DFT results

Within PBEsol, rhombohedral Cr₄WC₄N [R3̄m] is found to have a ΔE_f of 0.0 eV/atom.

In2BP2As [Cm] was studied in HSE06, where its ΔE_f equals -0.1 eV/atom.

cubic MnFe₁₅ [Pm3̄m] was studied in vdW-DF2, where its ΔE_f equals 0.0 eV/atom.

Zr3AlTe [Cmcm] was studied in LDA, where its ΔE_f equals -0.4 eV/atom.

Within MS-B86bl, orthorhombic NbWPtCu [Pmm2] (remark: doubtful: it includes the strain energy of another functional's geometry) is found to have a ΔE_f of -0.1 eV/atom.

Within OFR2, orthorhombic Hf₅ZrAlAs₂ [Amm2] (remark: doubtful: it includes the strain energy of another functional's geometry) is found to have a ΔE_f of -0.7 eV/atom.

monoclinic NbTi₂Te₆ [C2/m] was studied in HSE06 (remark: doubtful: it includes the strain energy of another functional's geometry), where its ΔE_f equals -0.7 eV/atom.

Within r2SCAN+SOC, PbSnMgSe3 [I4mm] (remark: doubtful: it includes the strain energy of another functional's geometry) is found to have a ΔE_f of -0.8 eV/atom.

Within PBEsol, InAlO3 [Pm-3m] is found to have a ΔE_f of -2.0 eV/atom.

Within HSE06, SnFe3 [Pm-3m] (remark: doubtful) is found to have a ΔE_f of 0.0 eV/atom.

Within PBEsol, monoclinic BiSbTe₃ [Cc] is found to have a ΔE_f of -0.1 eV/atom.

Within RPA@PBEsol, MnCo [Pm-3m] (remark: doubtful: it includes the strain energy of another functional's geometry) is found to have a ΔE_f of 0.0 eV/atom.